Crystal & Space group & System & Functional & Remark & Result \\
\hline
Zn$_4$Cu$_3$Au & P4/mmm & point defect Sn$_{\mathrm{Zn}}$, 1 in 16 & r2SCAN+SOC & doubtful: it includes the strain energy of another functional's geometry & energy of substitution 0.98 eV \\
PdPt$_2$Te$_6$ & P$\bar{3}$1m & (10$\bar{1}$0) surface plane, 12.1 Å film & SevenNet-0 (machine-learned potential) & - & surface energy σ 0.43 J m⁻² \\
Pd$_7$Pt$_5$ & Cm & point defect V$_{\mathrm{Pd}}^{0}$ (site 2 of 7), 36-atom cell & hybrid DFT (HSE06) & - & average DOS within approximately ±0.4 eV of the Fermi level 1.148 states/eV per atom \\
Sn$_2$RhCa & - & film with its surfaces parallel to the (001) planes, about 15 Å thick, with Ga for the outermost Sn & hybrid DFT (HSE06) & - & calculated band gap 0.00 eV \\
Al$_{12}$Mo & Im$\bar{3}$ & - & AM05 & doubtful & average DOS within approximately ±0.4 eV of the Fermi level 0.324 states/eV per atom \\
CsHg2GaTe4 & I222 & - & PET-OMat-S (machine-learned potential) & - & average volume per atom 42.3 Å³/atom \\
Rh$_8$Ti & I4/mmm & (110) surface plane, 11.4 Å film & N12 & doubtful: it includes the strain energy of another functional's geometry & surface energy σ 2.39 J m⁻² \\
Fe4Co & P-3m1 & (0001) surface, 19.2 Å film & HSE12 & - & electron work function 3.70 eV \\